DFT results

| formula | space group | functional | calculated Eg (monolayer) [eV] |
|---|---|---|---|
| P2Se3 | P21/c | HSE | 2.85 |